Calculated properties

[SevenNet-0 (machine-learned potential)] NiPtSb2 [P-3m1]: mean atomic volume = 19.8 Å3/atom